Computed values

* a-SiO2 with a surface fluorine concentration of 4.1 at./nm², etch step (*O)2SiF2 + H(g) → (*O)SiHF2 + *O• (H• breaking the Si-O back bond, from the Si side), initial-state bond distances from one Si at the site: 1.56 and 1.58 Å to F, 1.60 and 1.61 Å to O, with the 1.60 Å bond breaking, surface cell of 1.45 nm²: transition-state theory on r2SCAN+rVV10 (remark: this method missed its lab check on barriers; a lower path may exist; one patch of a glass that a learned potential made; one site of one small amorphous model; semilocal DFT tends to lower or remove radicals' barriers; the surface is metastable, as it has a lower form) log10 of the forward rate per vacant site (s⁻¹) from the gas at a reactant partial pressure of 1 Torr and 25 °C -34.9, log10 of the forward rate per vacant site (s⁻¹) from the gas at a reactant partial pressure of 1 Torr and 250 °C -17.6, log10 of the forward rate per vacant site (s⁻¹) from the gas at a reactant partial pressure of 1 Torr and 600 °C -8.4
* clean Si(001)-(2×1) surface, reaction Ge2H6(g) → Ge2H5* + H* (dissociative adsorption) at the two atoms of one dimer (bare Si and bare Si), A = 2.36 nm² per surface cell: transition-state theory on RPBE//r2SCAN+rVV10 (remark: r2SCAN+rVV10 missed its lab check on barriers) log10 of the rate in s⁻¹ per unoccupied site for gas-phase reactant at 1 Torr crossing the barrier at 400 °C -1.5, log10 of the rate in s⁻¹ per unoccupied site for gas-phase reactant at 1 Torr crossing the barrier at 600 °C -0.9, log10 of the rate in s⁻¹ per unoccupied site for gas-phase reactant at 1 Torr crossing the barrier at 800 °C -0.5, log10 of the rate in s⁻¹ per unoccupied site for gas-phase reactant at 1 Torr crossing the barrier at 1000 °C -0.1
* otherwise H-covered Ge(110), reaction SiH2Cl2(g) → SiH2Cl* + Cl* (dissociative adsorption) at two bonded surface atoms (bare Ge and bare Ge), 1.36 nm² cell: transition-state theory on r2SCAN+rVV10 (remark: this method missed its lab check on barriers) log10 of the rate in s⁻¹ per unoccupied site for gas-phase reactant at 1 Torr crossing the barrier at 300 °C -0.1, log10 of the rate in s⁻¹ per unoccupied site for gas-phase reactant at 1 Torr crossing the barrier at 400 °C 0.1, log10 of the rate in s⁻¹ per unoccupied site for gas-phase reactant at 1 Torr crossing the barrier at 500 °C 0.2, lg(k/s⁻¹), adsorbed state → TS, at 300 °C 8.0, lg(k/s⁻¹), adsorbed state → TS, at 400 °C 8.5, lg(k/s⁻¹), adsorbed state → TS, at 500 °C 8.9
* GaN(10-10) clean surface, reaction N2H4(g) → NH2* + NH2* (dissociative adsorption; NH2 goes to the Ga atom and NH2 to the N atom) at two top atoms that surface each other across a trough (bare Ga and bare N), A = 1.32 nm² per surface cell: transition-state theory on RPBE//r2SCAN+rVV10 (remark: r2SCAN+rVV10 missed its lab check on barriers) log10 of the rate in s⁻¹ per unoccupied site for gas-phase reactant at 1 Torr crossing the barrier at 700 °C -3.1, log10 of the rate in s⁻¹ per unoccupied site for gas-phase reactant at 1 Torr crossing the barrier at 900 °C -2.1, log10 of the rate in s⁻¹ per unoccupied site for gas-phase reactant at 1 Torr crossing the barrier at 1100 °C -1.3, lg(k/s⁻¹), adsorbed state → TS, at 700 °C 3.3, lg(k/s⁻¹), adsorbed state → TS, at 900 °C 5.3, lg(k/s⁻¹), adsorbed state → TS, at 1100 °C 6.7
* otherwise H-covered 4H-SiC(000-1) with bilayer steps, reaction AlCl3(g) → AlCl2* + Cl* (dissociative adsorption; AlCl2 goes to the Si atom and Cl to the C atom) at an atom of a step's edge and a top atom bonded to it (bare Si and bare C), 2.62 nm² cell: transition-state theory on r2SCAN+rVV10 (remark: this method missed its lab check on barriers) log10 of the rate in s⁻¹ per unoccupied site for gas-phase reactant at 1 Torr crossing the barrier at 1350 °C 3.0, log10 of the rate in s⁻¹ per unoccupied site for gas-phase reactant at 1 Torr crossing the barrier at 1600 °C 3.0, lg(k/s⁻¹), adsorbed state → TS, at 1100 °C 3.0, lg(k/s⁻¹), adsorbed state → TS, at 1350 °C 4.7, lg(k/s⁻¹), adsorbed state → TS, at 1600 °C 5.9
* Si0.5Ge0.5(100)-(2×1), with one H on each dimer atom, etch step (*Si)2(*SiH)GeH + HF(g) → (*Si)2GeHF + *SiH2 (HF breaking the Ge-Si dimer bond), at a site where one Ge atom starts bonded to H at 1.54, Si at 2.40, Si at 2.41, Si at 2.44 Å, 1.22 nm² cell: transition-state theory on ωB97M-V//r2SCAN+rVV10 (remark: r2SCAN+rVV10 missed its lab check on barriers; one random arrangement of the alloy) base-10 logarithm of the forward rate per unoccupied site in s⁻¹, from the gas at 1 Torr, 25 °C -23.2, base-10 logarithm of the forward rate per unoccupied site in s⁻¹, from the gas at 1 Torr, 250 °C -11.8, base-10 logarithm of the forward rate per unoccupied site in s⁻¹, from the gas at 1 Torr, 600 °C -5.6, log10 of the rate coefficient in s⁻¹ for crossing the activation barrier from the adsorbed state, 25 °C -16.4
* NH2/NH-terminated β-Si3N4(0001) (6.0 NH2/nm², 6.0 NH/nm²), etch step (*N)2TiF2 + H2O(g) → (*N)TiF2(OH) + *NH (H2O breaking the Ti-N back bond; once the site has reacted with 1 HF; Ti in place of the reacting Si atom; the site also has a dative bond to *NH2), simulation cell of 1.50 nm²: transition-state theory on RPBE//r2SCAN+rVV10 (remark: r2SCAN+rVV10 missed its lab check on barriers) log10 of the forward rate per vacant site (s⁻¹) from the gas at a reactant partial pressure of 1 Torr and 25 °C -9.8, log10 of the forward rate per vacant site (s⁻¹) from the gas at a reactant partial pressure of 1 Torr and 250 °C -5.0, log10 of the forward rate per vacant site (s⁻¹) from the gas at a reactant partial pressure of 1 Torr and 600 °C -2.3, log₁₀[k(25 °C)/s⁻¹] for reaction from the adsorbed complex -3.0, log₁₀[k(250 °C)/s⁻¹] for reaction from the adsorbed complex 3.1
* clean GaAs(001)-β2(2×4), reaction H2O(g) → OH* + H* (dissociative adsorption) at the two atoms of one dimer (bare As and bare As), dimer of the uppermost layer, lateral cell area of 2.55 nm²: transition-state theory on r2SCAN+rVV10 (remark: this method missed its lab check on barriers) log10 of the rate in s⁻¹ per unoccupied site for gas-phase reactant at 1 Torr crossing the barrier at 400 °C -12.2, log10 of the rate in s⁻¹ per unoccupied site for gas-phase reactant at 1 Torr crossing the barrier at 550 °C -9.4, log10 of the rate in s⁻¹ per unoccupied site for gas-phase reactant at 1 Torr crossing the barrier at 700 °C -7.4, lg(k/s⁻¹), adsorbed state → TS, at 400 °C -8.0, lg(k/s⁻¹), adsorbed state → TS, at 550 °C -4.1, lg(k/s⁻¹), adsorbed state → TS, at 700 °C -1.4
* bare monoclinic HfO2(-111), etch step CH3Cl(g) → CH3 (on 1 O) + Cl (on 1 Hf) (CH3Cl breaking its C-Cl bond), 1.31 nm² cell: transition-state theory on rev-vdW-DF2//r2SCAN+rVV10 (remark: not checked against measurements) base-10 logarithm of the forward rate per unoccupied site in s⁻¹, from the gas at 1 Torr, 25 °C -9.3, base-10 logarithm of the forward rate per unoccupied site in s⁻¹, from the gas at 1 Torr, 250 °C -4.7, base-10 logarithm of the forward rate per unoccupied site in s⁻¹, from the gas at 1 Torr, 600 °C -2.0, log10 of the rate coefficient in s⁻¹ for crossing the activation barrier from the adsorbed state, 25 °C -8.3, log10 of the rate coefficient in s⁻¹ for crossing the activation barrier from the adsorbed state, 250 °C 0.7, log10 of the rate coefficient in s⁻¹ for crossing the activation barrier from the adsorbed state, 600 °C 5.5
* fluorinated monoclinic ZrO2(-111) surface at a F coverage of 18.0 nm⁻², ligand transfer F* + Si(CH3)4 → CH3* + SiF(CH3)3, which hands CH3 to a top Zr atom (originally bonded to 5 F and 3 O), surface area of 1.33 nm² per cell: transition-state theory on r2SCAN+rVV10 (remark: this method missed its lab check on barriers; a higher saddle may lie on the way; a lower path may exist; other bonds change too; the products lie above the transition state; the starting site has a lower form; the surface is metastable, as it has a lower form) base-10 logarithm of the forward rate per unoccupied site in s⁻¹, from the gas at 1 Torr, 150 °C -14.6, base-10 logarithm of the forward rate per unoccupied site in s⁻¹, from the gas at 1 Torr, 250 °C -11.7, base-10 logarithm of the forward rate per unoccupied site in s⁻¹, from the gas at 1 Torr, 350 °C -9.7, log10 of the rate coefficient in s⁻¹ for crossing the activation barrier from the adsorbed state, 150 °C -8.1, log10 of the rate coefficient in s⁻¹ for crossing the activation barrier from the adsorbed state, 250 °C -4.5, log10 of the rate coefficient in s⁻¹ for crossing the activation barrier from the adsorbed state, 350 °C -2.1
* amorphous InGaZnO4 with 6.9 OH per nm², reaction O-SiH3* + H2O → O-SiH2(OH)* + H2 (co-reactant's ligand exchange; following O-H* + SiH3(NiPr2) → O-SiH3* + HNiPr2; the grafted Si is bonded to one O of the surface), 1.16 nm² cell: transition-state theory on r2SCAN+rVV10 (remark: this method missed its lab check on barriers; a higher saddle may lie on the way; one patch of a glass that a learned potential made; the barrier may be largely the molecule's release from another site) log10 of the rate in s⁻¹ per unoccupied site for gas-phase reactant at 1 Torr crossing the barrier at 200 °C -3.3, log10 of the rate in s⁻¹ per unoccupied site for gas-phase reactant at 1 Torr crossing the barrier at 300 °C -2.7, log10 of the rate in s⁻¹ per unoccupied site for gas-phase reactant at 1 Torr crossing the barrier at 400 °C -2.3, lg(k/s⁻¹), adsorbed state → TS, at 100 °C -5.9, lg(k/s⁻¹), adsorbed state → TS, at 200 °C -2.0, lg(k/s⁻¹), adsorbed state → TS, at 300 °C 0.5
* H-terminated Si(001)-(2×1) with one subsurface P atom directly below the reaction site, reaction SiCl2(g) + H* → SiHCl2* (insertion in a surface bond) at a surface Si atom, A = 2.36 nm² per surface cell: transition-state theory on HSE06-D3(BJ)//r2SCAN+rVV10 (remark: not checked against measurements; a barrierless path may exist; its electronic state is in doubt; other bonds change too) log10 of the rate in s⁻¹ per unoccupied site for gas-phase reactant at 1 Torr crossing the barrier at 600 °C 4.5, log10 of the rate in s⁻¹ per unoccupied site for gas-phase reactant at 1 Torr crossing the barrier at 800 °C 4.0, log10 of the rate in s⁻¹ per unoccupied site for gas-phase reactant at 1 Torr crossing the barrier at 1000 °C 3.8